{"compound": "La3MnPd12", "space_group": "P4/mmm, no. 123", "method": "r2SCAN", "enthalpy of formation [eV per atom]": -0.69}
{"compound": "YMg11Pt", "space_group": "C2/m", "method": "r2SCAN", "enthalpy of formation [eV per atom]": -0.20}
{"compound": "Ba2In4Ga3Al", "space_group": "P-4m2, no. 115", "method": "r2SCAN", "enthalpy of formation [eV per atom]": -0.46}
{"compound": "KAgPS3", "space_group": "C2/m, no. 12", "method": "r²SCAN+rVV10", "enthalpy of formation [eV per atom]": -0.69}
{"compound": "CaFeSnF6", "space_group": "P42nm, no. 102", "method": "r²SCAN+U", "enthalpy of formation [eV per atom]": -2.97}
{"compound": "K4AcNp3O12", "space_group": "Im-3m, no. 229", "method": "r2SCAN", "enthalpy of formation [eV per atom]": -2.94}
{"compound": "C9H16B10N2", "space_group": "P-1, no. 2", "method": "r²SCAN+rVV10", "enthalpy of formation [eV per atom]": -0.11}
{"compound": "Sr2EuMoO6", "space_group": "P21/c, no. 14", "method": "r2SCAN", "enthalpy of formation [eV per atom]": -2.90}